Calculated properties

| crystal | symmetry | case | theory | remark | result |
|---|---|---|---|---|---|
| barium scandium bismuth oxide (Ba3ScBi2O9) | P-3m1, no. 164 | Ge_Bi, 1/4 substitution | r2SCAN | - | electronic density of states near the Fermi level (within about 0.4 eV) 0.073 states/eV per atom |
| Ba4Ca3Mg | P4/mmm | neutral Ca vacancy (12-fold site), 32-atom cell | PBEsol | - | electronic density of states near the Fermi level (within about 0.4 eV) 1.451 states/eV per atom |
| platinum palladium germanide (Pt2PdGe4) | R-3m, no. 166 | (11-20) face, film 9.9 angstroms in thickness | SevenNet-0 (machine-learned potential) | - | specific surface energy 0.59 J/m2 |
| Ti3Fe3AsP2 | P-62m, no. 189 | - | rSCAN | - | electronic density of states near the Fermi level (within about 0.4 eV) 0.663 states/eV per atom |
| Hf3ZrTi2Ni2 | I4mm | - | MS1 | doubtful: it includes the strain energy of another functional's geometry | formation energy -0.19 eV per atom |
| Zr2Al3 intermetallic | - | (110) slab, roughly 9 Å in thickness, a {210} face of the cubic parent, outermost aluminum substituted with zinc | PBEsol | - | work function Φ 3.54 eV |
| CaPd2Sn intermetallic | P6_3/mmc, no. 194 | Ca_i^0, vs. pure elements, 32 atoms/cell | HSE06 | doubtful: it includes the strain energy of another functional's geometry | formation energy 0.54 eV |
| sodium iodate(100) surface | Pnma, no. 62 | film 12.8 angstroms in thickness | HSEsol | - | electron affinity χ 2.98 eV |
| Al6As5Sb | R3, no. 146 | - | HSE06 | - | theoretical largest gap near EF 2.109 eV; theoretical HOMO-LUMO energy gap ΔEHL 2.109 eV |
| Ag3PSe4 | Pmn2_1, no. 31 | Ge_P, 1/4 substitution | PBEsol | - | ΔE_sub -0.31 eV |
| zirconium tantalum niobium silicide (Zr4TaNbSi4) | P4/m, no. 83 | - | LDA | - | formation energy -0.92 eV per atom |
| Mg2VI6 | C2/m | sheet, 1 layer | r2SCAN+D3(BJ) | - | effective mass of electrons 1.56 m_0 |
| thallium indium bromide (Tl4InBr5) | I4/m, no. 87 | - | HSE12s+SOC | - | theoretical band gap 2.32 eV |
| Co2Au10InSn3 intermetallic | Cm, no. 8 | - | PBEsol | - | formation energy 0.02 eV per atom |
| ZrRuCoGa intermetallic | F-43m, no. 216 | (110) face, film 4.3 angstroms in thickness | PBEsol | - | theoretical band gap 0.00 eV |
| Sc8Se3S4 | C2/m, no. 12 | - | PBEsol | - | electronic density of states near the Fermi level (within about 0.4 eV) 0.506 states/eV per atom |